DFT results

Q: What does WC give for Ta2Ru (space group P4/mmm)?
A: The average volume per atom is 16.3 A^3/atom.

Q: What does DFT-HSE06 give for TaNb2P3 (space group I41md)?
A: The average volume per atom is 15.6 A^3/atom.

Q: What does DFT-PBEsol give for tetragonal BaZn2PtAu (space group I4mm, #107)?
A: The average volume per atom is 21.2 A^3/atom.

Q: What does optB88-vdW give for Ta2Al3Pb (space group Fmmm)?
A: The average volume per atom is 22.7 A^3/atom.

Task: estimate the DFT-PBEsol result for tetragonal Si3Ge2Sn (space group I-4m2, #119) (under uniaxial strain of -1.2% in the [001] direction).
Answer: average volume per atom 22.8 A^3/atom

Q: What does SCAN+rVV10 give for LiGa3As2Te2 (space group P-4m2)?
A: The average volume per atom is 25.6 A^3/atom.

Task: estimate the DFT (LDA) result for rhombohedral Al5PBi2Sb2 (space group R3m, #160).
Answer: average volume per atom 28.0 A^3/atom

Q: What does SCAN+rVV10 give for tetragonal CaPtSiGe2 (space group I4mm, #107)?
A: The average volume per atom is 18.5 A^3/atom.

Task: estimate the DFT (LDA) result for Cr2Co (space group Fd-3m) (-1.5% biaxial strain in the (111) plane).
Answer: average volume per atom 10.6 A^3/atom

Task: estimate the DFT-PBEsol result for tetragonal NiCu4 (space group I4/m, #87) (-1.2% isotropic strain within the (001) plane).
Answer: average volume per atom 11.0 A^3/atom

Task: estimate the r²SCAN+SOC result for rhombohedral NaZnSeH (space group R-3m, #166) (+1.5% isotropic strain within the (11-20) plane).
Answer: average volume per atom 18.7 A^3/atom

Q: What does GFN1-xTB (tight binding) give for tetragonal TiSi4C5 (space group I-4, #82) (+1.2% isotropic strain within the (001) plane)?
A: The average volume per atom is 11.5 A^3/atom.

Task: estimate the vdW-DF3-opt2 result for tetragonal HfNi2Si3 (space group P-4m2, #115).
Answer: average volume per atom 14.8 A^3/atom

Q: What does DFT-r2SCAN give for Co4N (space group Pm-3m)?
A: The average volume per atom is 10.2 A^3/atom.

Task: estimate the BEEF-vdW result for cubic HfNb (space group Fd-3m, #227).
Answer: average volume per atom 20.1 A^3/atom

Task: estimate the DFT-r2SCAN result for monoclinic In3GaN2As2 (space group Cm, #8) (+0.5% isotropic strain within the (010) plane).
Answer: average volume per atom 20.0 A^3/atom